DFT results

Crystal; System; Theory; Remark; Result
the reaction N2H4* → 2 NH2* on Rh(111) precovered with 3.0 CH2CHCH2 per nm²; 1.01 nm² cell; harmonic transition-state theory on r2SCAN+rVV10//rev-vdW-DF2; "the same calculation in rev-vdW-DF2 missed its lab check on clean surfaces' barriers; any barrier to entering the layer is left out; the slab's lower magnetic state isn't used"; log10 of the reactive sticking coefficient at 300 °C, neglecting site blocking by the layer 0.0
CH4* → CH3* + H* on Mo(321) precovered with 5.4 C/nm²; lateral cell area: 1.11 nm²; harmonic transition-state theory on optB88-vdW//rev-vdW-DF2; "the same calculation in rev-vdW-DF2 missed its lab check on clean surfaces' barriers; the layer has a lower arrangement that the search missed; the surface itself rearranges; counts from the reactant's rearranged layer; any barrier to entering the layer is left out"; log10 of the reactive sticking coefficient at 300 °C, neglecting site blocking by the layer -0.9
elementary step C2H2_ad → 2 CH_ad on Ru(0001) with an O precoverage of 3.9 × 10¹⁴ atoms/cm²; lateral cell area: 1.02 nm²; harmonic transition-state theory on RPBE//rev-vdW-DF2; any barrier to entering the layer is left out; log10 of the reactive sticking coefficient at 300 °C, neglecting site blocking by the layer 0.0
H transfer from adsorbed N2H4 to the surface, leaving adsorbed NH2NH, on Ir(111) already bearing 1.2 MeCp ligands per square nanometer; lateral cell area: 1.61 nm²; harmonic transition-state theory on optB88-vdW//rev-vdW-DF2; "the same calculation in rev-vdW-DF2 missed its lab check on clean surfaces' barriers; any barrier to entering the layer is left out"; log10 of the reactive sticking coefficient at 300 °C, neglecting site blocking by the layer 0.0
the reaction Cu(acac)2* → Cu(acac)* + acac* on Al-terminated θ-CuAl2(001) precovered with 21.9 Cu per nm²; 1.83 nm² cell, acac: acetylacetonate; harmonic transition-state theory on r2SCAN+rVV10//rev-vdW-DF2; "the same calculation in rev-vdW-DF2 missed its lab check on clean surfaces' barriers; the barrier may be far too high, as the path may not begin at the reactant's lowest pose; the surface itself rearranges; counts from the reactant's rearranged layer; the layer is metastable; may be too fast, as any rise to the separated fragments isn't counted"; reactive sticking coefficient at 300 °C (log10) 0.0